Computed values

AgBi₂ intermetallic [#164], in the HgBi₂ lattice; mBEEF (remark: doubtful); Fermi velocity averaged over the Fermi surface: 7.362 10⁵ m/s
ZrSc₂Pt₃Zn₃ intermetallic [#38]; hybrid DFT (HSE06); volume per atom: 17.4 Å3/atom